Computed values

Li2MgBeN2 (R3m) by hybrid DFT (HSE06) => calculated band gap 3.56 eV
W2C (P-31m), +1.6% uniaxial strain along [0001] by TPSS => calculated band gap 0.00 eV; vs measured: unstrained W2C (hexagonal): band gap = 0 eV (a metal, no gap)